Computed values

r²SCAN gives cubic Nb<sub>2</sub>Na<sub>2</sub>Si<sub>3</sub>O<sub>12</sub> (P2<sub>1</sub>3) (remark: without LO-TO splitting) a top zone-centre optical mode of 1140 cm⁻¹.
r2SCAN+rVV10 gives monoclinic Zn<sub>2</sub>NH<sub>2</sub>F<sub>3</sub> (C2) (remark: without LO-TO splitting) a top zone-centre optical mode of 3513 cm⁻¹.
r²SCAN predicts that trigonal K<sub>3</sub>ScB<sub>2</sub>O<sub>6</sub> (P-3m1) (remark: without LO-TO splitting) has a top zone-centre optical mode of 1194 cm⁻¹.
r2SCAN+rVV10 predicts that monoclinic Pb<sub>2</sub>TlS<sub>2</sub>Br (C2/m) (remark: without LO-TO splitting) has a top zone-centre optical mode of 243 cm⁻¹.
r²SCAN gives triclinic ReVO<sub>6</sub> (P1) (remark: without LO-TO splitting) a top zone-centre optical mode of 1032 cm⁻¹.
HSE06 gives rhombohedral disilicon trioxide (Si<sub>2</sub>O<sub>3</sub>) (R-3c) (remark: without LO-TO splitting) a top zone-centre optical mode of 1173 cm⁻¹.
r2SCAN+rVV10 gives orthorhombic PbSCNCl (Pnma) (remark: without LO-TO splitting) a top zone-centre optical mode of 2120 cm⁻¹.
r²SCAN gives tetragonal LuBF<sub>6</sub> (P-42m) (remark: without LO-TO splitting) a top zone-centre optical mode of 1142 cm⁻¹.
r²SCAN predicts that cubic TlPtTa (F-43m) (remark: without LO-TO splitting) has a top zone-centre optical mode of 168 cm⁻¹.
r²SCAN predicts that monoclinic NbTiNdO<sub>6</sub> (P2<sub>1</sub>/c) (remark: without LO-TO splitting) has a top zone-centre optical mode of 859 cm⁻¹.
r2SCAN+D4 gives orthorhombic ordered LuSBr<sub>0.5</sub>Cl<sub>0.5</sub> (Pmm2) (remark: without LO-TO splitting) a top zone-centre optical mode of 328 cm⁻¹.
r2SCAN+rVV10 predicts that rhombohedral InMgCl<sub>3</sub> (R-3c) (remark: without LO-TO splitting) has a top zone-centre optical mode of 300 cm⁻¹.